DFT results

Task: estimate the r²SCAN+rVV10 result for the ligand transfer F* + AlCl(CH3)2 → CH3* + AlFCl(CH3), which hands CH3 to a top In atom (originally bonded to 3 O and 3 F; already with 2 CH3 in place of as many F; already 2.7 Å from its original site) on fluorinated bixbyite In2O3(111) with 3.4 F/nm² (surface area of 1.78 nm² per cell) (remark: this method missed its lab check on barriers; other bonds change too; the barrier may be largely the molecule's release from another site).
Answer: energy barrier of the back reaction from the adsorbed products 1.30 eV